{"formula": "monoclinic Cd3 Se2 Te1", "sg": "P2_1, monoclinic", "case": "sulfur substitutional on selenium (S_Se) (site 1 of 2), 1 of 8 replaced", "xc": "DFT-PBEsol", "substitution energy [eV]": -0.05}